First-principles data

* C₁₆H₄₈Ge₄Al₂P₂ [#2]: rVV10 (remark: doubtful) average electron effective mass 2.91 m0